H2* + Br* → HBr* + H* on the Mo/Si-terminated (110) surface of tetragonal MoSi2 / rev-vdW-DF2 / length of the breaking H-H bond at the TS: 1.99 Å / H-Br bond length in the transition state (forming bond): 1.48 Å / rigid-slab imaginary frequency at the first-order saddle point, given as a positive number: 32 cm⁻¹ / transition-state net Bader charge of the adsorbate: -0.36 e / zero-point energy correction to the forward activation energy: -0.08 eV